Calculated properties

r2SCAN with semicore states predicts that a Zn atom (bonded to 4 O at 1.82 to 2.04 Å) in amorphous InGaZnO4 of low density (4.75 g/cm³) (defect-free, quenched sample 5) (remark: such values missed their lab check; a learned potential made the glass) has a ⁶⁷Zn quadrupolar coupling constant C_Q of -29.2 MHz.

r2SCAN predicts that a Zn atom (bonded to 4 O; 2.74 Å from the defect) at an O vacancy (charge +2; the missing O was bonded to 2 In and 2 Zn; nearest metals Zn at 2.1 Å, In at 2.1 Å, In at 2.5 Å, Zn at 2.7 Å and Zn at 3.3 Å) in amorphous phase of In-Ga-Zn-O with 1:1:2 cation stoichiometry (remark: such values missed their lab check; a learned potential made the glass) has a ⁶⁷Zn quadrupolar coupling constant C_Q of 24.7 MHz and a η (EFG) of 0.18.

LAK on r2SCAN geometries predicts that a Zn atom (bonded to 4 O; 3.55 Å from the defect) at an O vacancy holding two H (charge +2; as one H on metal and a hydroxyl; the missing O was bonded to 2 Ga and 1 Zn; nearest metals Ga at 1.9 Å, Ga at 2.0 Å, Zn at 2.9 Å, Ga at 3.3 Å and Ga at 3.3 Å) in amorphous phase of In-Ga-Zn-O with 1:3:2 cation stoichiometry (remark: such values missed their lab check; a learned potential made the glass) has a ⁶⁷Zn quadrupolar coupling constant C_Q of -34.3 MHz.

r2SCAN predicts that a Zn atom (bonded to 4 O; 3.56 Å from the defect) at an O vacancy holding two H (charge +2; as one H on metal and a hydroxyl; the missing O was bonded to 2 Ga and 1 Zn; nearest metals Ga at 1.4 Å, Zn at 1.9 Å, Ga at 2.3 Å, Zn at 3.6 Å and Zn at 3.6 Å) in amorphous gallium-zinc oxide (1:5 Ga:Zn) (remark: such values missed their lab check; a learned potential made the glass; includes a lasting rearrangement of the glass) has a ⁶⁷Zn quadrupolar coupling constant C_Q of -29.0 MHz and a η (EFG) of 0.36.

HSE06 on r2SCAN geometries gives a Zn atom (bonded to 4 O; 3.19 Å from the defect) at an O vacancy holding one H (charge +1; as H on metal; the missing O was bonded to 1 In and 2 Ga; nearest metals Ga at 2.1 Å, Ga at 2.4 Å, In at 2.7 Å, Zn at 3.2 Å and Zn at 3.2 Å) in amorphous In-Ga-Zn oxide (In:Ga:Zn = 2:1:2) (remark: such values missed their lab check; a learned potential made the glass) a ⁶⁷Zn quadrupolar coupling constant C_Q of -15.5 MHz.

HSE06 on r2SCAN geometries gives a Zn atom (bonded to 4 O; to 5 O without the defect; 3.99 Å from the defect) at an O vacancy (charge 0; the missing O was bonded to 2 In, 1 Ga and 1 Zn; nearest metals Ga at 1.7 Å, Zn at 1.7 Å, In at 2.5 Å, In at 3.0 Å and Ga at 3.5 Å) in amorphous In-Ga-Zn oxide (In:Ga:Zn = 5:1:3) (remark: such values missed their lab check; a learned potential made the glass) a ⁶⁷Zn quadrupolar coupling constant C_Q of 19.2 MHz.

r2SCAN gives a Zn atom (bonded to 5 O at 1.96 to 2.16 Å) in amorphous In-Ga-Zn oxide (In:Ga:Zn = 4:2:3) (defect-free, quenched sample 4) (remark: such values missed their lab check; a learned potential made the glass) a ⁶⁷Zn quadrupolar coupling constant C_Q of -24.1 MHz and a η (EFG) of 0.41.

LAK on r2SCAN geometries gives a Zn atom (bonded to 4 O at 1.92 to 2.03 Å) in amorphous phase of In-Ga-Zn-O with 5:1:6 cation stoichiometry (defect-free, quenched sample 4) (remark: such values missed their lab check; a learned potential made the glass) a ⁶⁷Zn quadrupolar coupling constant C_Q of 16.1 MHz.

r2SCAN with semicore states predicts that a Zn atom (bonded to 4 O at 1.94 to 2.03 Å) (the higher in coupling of 2 such) in amorphous indium-zinc oxide (1:3 In:Zn) (defect-free, quenched sample 1) (remark: such values missed their lab check; a learned potential made the glass) has a ⁶⁷Zn quadrupolar coupling constant C_Q of 21.6 MHz.

LAK on r2SCAN geometries gives a Zn atom (bonded to 3 O; to 4 O without the defect; 2.37 Å from the defect) at an O vacancy (charge 0; the missing O was bonded to 1 In, 1 Ga and 2 Zn; nearest metals Ga at 1.8 Å, Zn at 1.9 Å, Zn at 2.4 Å, In at 2.5 Å and In at 3.4 Å) in amorphous In-Ga-Zn oxide (In:Ga:Zn = 3:1:2) (remark: such values missed their lab check; a learned potential made the glass) a ⁶⁷Zn quadrupolar coupling constant C_Q of 51.0 MHz.

LAK on r2SCAN geometries predicts that a Zn atom (bonded to 4 O; 3.54 Å from the defect) at interstitial H (charge -1; as H on metal; nearest metals Zn at 1.7 Å, In at 1.8 Å, In at 2.7 Å, Zn at 3.3 Å and In at 3.4 Å) in amorphous In-Ga-Zn oxide (In:Ga:Zn = 1:3:6) (remark: such values missed their lab check; a learned potential made the glass; usually not the lowest form at this charge) has a ⁶⁷Zn quadrupolar coupling constant C_Q of -12.4 MHz.

LAK on r2SCAN geometries gives a Zn atom (bonded to 4 O at 1.93 to 2.07 Å) in amorphous indium-zinc oxide (1:1 In:Zn) (defect-free, quenched sample 1) (remark: such values missed their lab check; a learned potential made the glass) a ⁶⁷Zn quadrupolar coupling constant C_Q of 38.9 MHz.

r2SCAN predicts that a Zn atom (bonded to 4 O; 2.56 Å from the defect) at an O vacancy holding two H (charge +2; as one H on metal and a hydroxyl; the missing O was bonded to 3 In; nearest metals In at 2.1 Å, In at 2.2 Å, In at 2.9 Å, Zn at 3.5 Å and In at 3.6 Å) in amorphous indium-zinc oxide (1:5 In:Zn) (remark: such values missed their lab check; a learned potential made the glass) has a ⁶⁷Zn quadrupolar coupling constant C_Q of 12.8 MHz and a η (EFG) of 0.36.

LAK on r2SCAN geometries gives a Zn atom (bonded to 4 O; 2.40 Å from the defect) at interstitial H (charge -1; as a hydroxyl; nearest metals Zn at 2.4 Å, Zn at 2.5 Å, In at 2.6 Å, In at 2.6 Å and In at 2.7 Å) in amorphous phase of In-Ga-Zn-O with 2:1:3 cation stoichiometry (remark: such values missed their lab check; a learned potential made the glass; metals trap two of the electrons, and in HSE06 such forms are almost never as stable as charge +1; includes a lasting rearrangement of the glass) a ⁶⁷Zn quadrupolar coupling constant C_Q of 19.9 MHz.

LAK on r2SCAN geometries predicts that a Zn atom (bonded to 3 O; to 4 O without the defect; 1.49 Å from the defect) at an O vacancy (charge 0; the missing O was bonded to 4 Zn; nearest metals Zn at 1.5 Å, Zn at 1.5 Å, Zn at 1.8 Å, Ga at 2.9 Å and Zn at 3.0 Å) in amorphous gallium-zinc oxide (1:2 Ga:Zn) (remark: such values missed their lab check; a learned potential made the glass) has a ⁶⁷Zn quadrupolar coupling constant C_Q of -7.9 MHz.